DFT results

1. reaction Ru(CH2CHCH2)2(cod)* → Ru(cyclo[CCH2CH2CHCHCH2CH2CH])(CH2CHCH2)2* + H* on Ru(0001) precovered with 7.5 NH per nm², 1.59 nm² cell, cod: 1,5-cyclooctadiene: RPBE//rev-vdW-DF2 (remark: the layer has a lower arrangement that the search missed; it binds differently on the clean surface) ΔE_TS relative to the clean surface (gas-phase reference for both) 1.08 eV
2. reaction Mo((CH3)3CN)2(N(CH3)2)2* → Mo((CH3)3CN)2(CH3NCH2)(N(CH3)2)* + H* on Si-terminated tetragonal MoSi2(112) precovered with 2.4 N(CH3)2 per nm², in-plane cell area 1.65 nm²: RPBE//rev-vdW-DF2 (remark: it binds differently on the clean surface) ΔE_TS relative to the clean surface (gas-phase reference for both) 2.52 eV
3. the reaction CH3CH2OH* → CH3CHOH* + H* on Mo(110) precovered with 1.7 C6H6 per nm², 1.75 nm² cell: optB88-vdW//rev-vdW-DF2 (remark: the same calculation in rev-vdW-DF2 missed its lab check on clean surfaces' barriers; the clean surface's cell may differ in width) ΔE_TS relative to the clean surface (gas-phase reference for both) 0.11 eV
4. reaction IrCp(CO)2* → IrCp(CO)* + CO* on Ir(111) precovered with 7.4 O per nm², in-plane cell area 1.61 nm²: optB88-vdW//rev-vdW-DF2 (remark: the same calculation in rev-vdW-DF2 missed its lab check on clean surfaces' barriers; it binds differently on the clean surface) ΔE_TS relative to the clean surface (gas-phase reference for both) 0.93 eV
5. reaction TaF* → Ta* + F* on Al-terminated Al₃Ta(110) precovered with 9.3 C per nm², in-plane cell area 1.4 nm²: optB88-vdW//rev-vdW-DF2 (remark: the same calculation in rev-vdW-DF2 missed its lab check on clean surfaces' barriers; the layer has a lower arrangement that the search missed; the barrier may be too high, as the path starts above the reactants' lowest state; the saddle has no imaginary mode on a rigid slab; the surface itself rearranges; counts from the reactant's rearranged layer; the top may be too high, as its layer is in a higher form than the reactant's; the search may have missed a lower arrangement of the layer; may include a further rebuilding of the surface; the barrier may be too low, as DFT didn't follow the whole path) ΔE_TS relative to the clean surface (gas-phase reference for both) -1.49 eV
6. dissociation of adsorbed SiH₃Cl into adsorbed SiH₂Cl and adsorbed H on the Si-terminated (011) surface of IrSi (b < a < c setting) precovered with 5.1 F per nm², in-plane cell area 1.57 nm²: RPBE//rev-vdW-DF2 (remark: the clean surface's value is doubtful) ΔE_TS relative to the clean surface (gas-phase reference for both) 0.05 eV
7. the reaction Rh(Me-amd)(CO)2* → Rh(Me-amd)(CO)* + CO* on Rh(111) precovered with 10.2 Si per nm², 1.57 nm² cell, Me-amd: N,N'-dimethylacetamidinate: RPBE//rev-vdW-DF2 (remark: the barrier may be too high, as the path starts above the reactants' lowest state; it binds differently on the clean surface) ΔE_TS relative to the clean surface (gas-phase reference for both) -0.28 eV
8. reaction NiCp(NO)* → Ni(NO)* + (Cp)* on Ni-terminated δ-Ni2Si(100) (axes b < a < c) precovered with 4.8 I per nm², in-plane cell area 1.05 nm²: rev-vdW-DF2 (remark: this method missed its lab check on clean surfaces' barriers; the saddle has no imaginary mode on a rigid slab; the clean surface was searched harder than the layer; it binds differently on the clean surface) ΔE_TS relative to the clean surface (gas-phase reference for both) 1.32 eV
9. reaction HI* → H* + I* on Al/Ir-terminated IrAl(110) precovered with 4.9 I per nm², in-plane cell area 1.02 nm²: RPBE//rev-vdW-DF2 (remark: the clean surface's value is doubtful) ΔE_TS relative to the clean surface (gas-phase reference for both) 0.47 eV
10. the reaction Ni(CH2CHCH2)(Cp)* → Ni(CH2CHCH2)* + (Cp)* on Ni/Si-terminated NiSi(111) precovered with 2.6 N(CH3)2 per nm², 1.16 nm² cell: rev-vdW-DF2 (remark: this method missed its lab check on clean surfaces' barriers; the barrier may be too high, as the path starts above the reactants' lowest state; the layer rearranges into a higher form than its reference, and a lower one may exist; the clean surface was searched harder than the layer; it binds differently on the clean surface; the clean surface's value is doubtful) ΔE_TS relative to the clean surface (gas-phase reference for both) 1.06 eV
11. reaction OH* → H* + O* on Al/Rh-terminated RhAl(110) precovered with 5.9 Al(CH3) per nm², in-plane cell area 1.01 nm²: RPBE//rev-vdW-DF2 (remark: the layer rearranges into a higher form than its reference, and a lower one may exist; only an estimate, as no saddle converged) ΔE_TS relative to the clean surface (gas-phase reference for both) 1.12 eV
12. reaction TiCpCl3* + H* → TiCpCl2* + HCl* on Si-terminated C54-TiSi2(111) precovered with 13.9 H per nm², in-plane cell area 1.36 nm²: RPBE//rev-vdW-DF2 (remark: the surface itself rearranges; may include a further rebuilding of the surface; the clean surface's value is doubtful; it binds differently on the clean surface) ΔE_TS relative to the clean surface (gas-phase reference for both) 0.02 eV
13. dissociation of adsorbed SiH₃Cl into adsorbed SiH₂Cl and H on the Ni-covered, Si-terminated NiSi₂(111) surface (15.6 Ni nm⁻²), in-plane cell area 1.15 nm²: rev-vdW-DF2 (remark: this method missed its lab check on clean surfaces' barriers; it binds differently on the clean surface) ΔE_TS relative to the clean surface (gas-phase reference for both) -1.89 eV
14. reaction Co(tmeda)Cl* → CoCl* + tmeda* on Co/Si-terminated CoSi(100) precovered with 15.4 Si per nm², 1.56 nm² cell, tmeda: tetramethylethylenediamine: rev-vdW-DF2 (remark: this method missed its lab check on clean surfaces' barriers; the saddle has no imaginary mode on a rigid slab; the surface itself rearranges; the layer is metastable; a lower path, on which other bonds change too, may exist; the clean surface was searched harder than the layer; DFT didn't follow the whole path; the saddle is mainly another motion than the bond's breaking; it binds differently on the clean surface; the clean surface's cell may differ in width) ΔE_TS relative to the clean surface (gas-phase reference for both) 0.80 eV
15. reaction Ni(iPr-amd)2* → Ni(CH3CH(CH2)NC(CH3)NCH(CH3)CH3)(iPr-amd)* + H* on Al/Ni-terminated NiAl(110) precovered with 8.5 H per nm², 1.64 nm² cell, iPr-amd: N,N'-diisopropylacetamidinate: rev-vdW-DF2 (remark: this method missed its lab check on clean surfaces' barriers; the barrier may be too low, as DFT didn't follow the whole path; the clean surface was searched harder than the layer) ΔE_TS relative to the clean surface (gas-phase reference for both) 0.72 eV
16. dissociation of adsorbed SiHCl₃ into adsorbed SiHCl₂ and Cl on the Br-covered, Si-terminated TaSi₂(101̄2) surface (7.9 Br nm⁻²), in-plane cell area 1.53 nm²: RPBE//rev-vdW-DF2 (remark: the layer has a lower arrangement that the search missed; the surface itself rearranges; the layer rearranges into a higher form than its reference, and a lower one may exist; may include a further rebuilding of the surface; only an estimate, as no saddle converged; it binds differently on the clean surface) ΔE_TS relative to the clean surface (gas-phase reference for both) 2.89 eV